With DFT (PBEsol), we obtain for MnAu4Ag [P4/mmm] (remark: not the ground state) an average DOS within approximately ±0.2 eV of the Fermi level of 0.382 states/eV per atom, a spin polarization around the Fermi energy of -22.38 %, an elastic tensor component C11 of 139.6 GPa, an elastic tensor component C12 of 144.5 GPa, an elastic tensor component C13 of 149.1 GPa and an elastic tensor component C33 of 174.8 GPa.

With HSE06 hybrid DFT, we obtain for CdMg3ZnO5 [P1] (remark: doubtful: it includes the strain energy of another functional's geometry) a mixing energy relative to CdZn4O5 and CdMg4O5 in the I-4 structure of -4.454 meV per atom.